Task: estimate the r2SCAN+rVV10 result for the reaction SiH2Cl2(g) → SiH2Cl* + Cl* (dissociative adsorption) at the two atoms of one dimer (bare Si and bare Si) on Si(001)-(2×1):H with one Ga atom immediately below the reaction site, which is itself not part of the H coverage (2.36 nm² cell).
Answer: zero-point energy correction to the activation energy from the adsorbed state -0.04 eV, zero-point energy correction to the transition-state energy relative to the separated reactants -0.02 eV, ZPE shift of the initial-state adsorption energy (before reaction) 0.01 eV and zero-point energy correction to the reaction energy from the separated reactants to the product 0.01 eV

Task: estimate the r2SCAN on HSE06 geometries result for F on the O site in θ-Al2O3 (charge 0, spin 1/2, on the O site with 3 Al at a mean 1.79 Å, about Cs symmetry, nucleus: F with 3 Al at 1.81 to 1.98 Å, part of the defect, 1.97 Å from the atom with the most spin) (remark: this charge is never the stable one; in a test radical the isotropic part was over 25% off the all-electron value).
Answer: isotropic part of the fluorine-19 hyperfine coupling 1720 MHz and b(¹⁹F) in A∥ = a + 2b 114 MHz

Task: estimate the r²SCAN result for an O atom (bonded to 2 In and 2 Zn; 3.07 Å from the defect) at an O vacancy holding two H (charge +2; as one H on metal and a hydroxyl; the missing O was bonded to 2 Ga and 1 Zn; nearest metals Ga at 1.8 Å, Zn at 1.9 Å, Ga at 2.0 Å, Ga at 3.2 Å and Ga at 3.4 Å) in a-InGaZnO (In:Ga:Zn = 1:1:4) (remark: not checked against measurements; a learned potential made the glass; without the cell's charged background, about 0.2 eV higher per unit of positive charge; with the core hole its sign may differ).
Answer: initial-state ΔBE(O 1s) vs. the O mean in the defect-free film 0.08 eV and initial-state oxygen 1s core-electron binding energy minus that of the same atom without the defect -0.01 eV

Q: What does DD-RSH-CAM give for N on the O site in ferroelectric orthorhombic HfO2 (on the 4a site with 3 Hf + 1 O neighbours at a mean 2.21 Å)?
A: The minimum N–O interatomic distance in charge state +5 is 1.24 angstrom, the displacement of N from the lattice site in charge state +5 is 1.87 angstrom, the minimum N–O interatomic distance in charge state +4 is 1.30 angstrom, the displacement of N from the lattice site in charge state +4 is 1.58 angstrom, the minimum N–O interatomic distance in charge state +3 is 1.42 angstrom and the displacement of N from the lattice site in charge state +3 is 1.45 angstrom.

Q: What does r2SCAN + T-matrix and Boltzmann transport give for O on C's site in C (space group Fd-3m) (charge +1, 1 unpaired electron, no free-carrier scattering, 1e20 defects/cm³) (remark: this method missed its lab check on dopants that give free carriers; leaves out scattering by the defect's spin or reorientation)?
A: The average inverse relaxation time for phonon-defect scattering at 4 THz is 0.19 ns⁻¹, the average inverse relaxation time for phonon-defect scattering at 6 THz is 1.1 ns⁻¹, the average inverse relaxation time for phonon-defect scattering at 8 THz is 4.3 ns⁻¹, the average inverse relaxation time for phonon-defect scattering at 12 THz is 47 ns⁻¹, the average inverse relaxation time for phonon-defect scattering at 16 THz is 150 ns⁻¹ and the average inverse relaxation time for phonon-defect scattering at 24 THz is 110 ns⁻¹.

Q: What does r2SCAN on HSE06 geometries give for Cr on the Si site in 4H-SiC (space group P63mc) (4H polytype, charge +1, spin 1/2, on the hexagonal site of Si, about C1 symmetry, nucleus: Si with 4 C at 1.88 to 1.90 Å, 3.1 Å from the atom with the most spin, mean of 2 alike)?
A: The N↑ − N↓ in the atom's Voronoi cell is 0.013 electrons.

Task: estimate the HSE result for a Si₂Ge≡Ge• centre near the SiO2/relaxed Si0.5Ge0.5(001) interface (0.9 Å into the Si0.5Ge0.5 from interface 1) (remark: one site in one model; this method failed its lab check on Si and SiC).
Answer: trap energy ET − EV for the 0/-1 transition, with respect to the Si0.5Ge0.5 valence band 0.30 eV, E_CBM(Si0.5Ge0.5) − ε(0/-1) 0.63 eV, Et − Ev (0/-1), a-SiO2 4.58 eV and (0/-1) charge transition level below the CBM of amorphous SiO2 2.89 eV

Q: What does CCSD(T)//ωB97X-D3(BJ) give for the dissociative attachment process e + ClO2F → F⁻ + ClO2 in the gas phase (remark: not checked against measurements)?
A: The thermodynamic energy threshold E_thr at 0 K is -1.24 eV.

Q: What does DD-RSH-CAM give for an As interstitial defect in cubic GaSb (remark: an unsure finite-size correction; a lower state may be missing; spin-orbit coupling matters here, and is left out; a charge may not be stable; this method missed its lab check)?
A: The donor level (+/0) above Ev is 0.45 eV, the donor level (+/0) below Ec is 0.56 eV, the acceptor level (0/-) above Ev is 0.49 eV and the acceptor level (0/-) below Ec is 0.52 eV.

Q: What does harmonic transition-state theory on optB88-vdW//rev-vdW-DF2 give for the reaction MoH(Cp)* → Mo(Cp)* + H* on Si-terminated tetragonal MoSi2(112) (remark: the same calculation in rev-vdW-DF2 missed its lab check on barriers)?
A: The log10 of the rate constant of the forward reaction in s⁻¹ at 200 °C is 12.7, the log10 of the rate constant of the forward reaction in s⁻¹ at 300 °C is 12.8, the log10 of the rate constant of the forward reaction in s⁻¹ at 400 °C is 12.9 and the lg(k_rev/s⁻¹) at 300 °C, site-normalised, unit coverages is 5.2.

Task: estimate the HSE result for Mg2Rh (space group I4/mmm) (remark: not checked against measurements).
Answer: spin-summed Fermi surface area 23.3 Å⁻², mean Fermi velocity vF 9.76 ×10⁵ m/s and N(EF) 0.261 states/(eV atom)

Task: estimate the ωB97M-V//ωB97X-D3(BJ) result for the fragmentation of gaseous B2(OH)4 into HOBB(OH)2 and OH⁻ upon electron capture (parent molecule: tetrahydroxydiboron) (remark: not checked against measurements).
Answer: thermodynamic energy threshold E_thr at 0 K 4.63 eV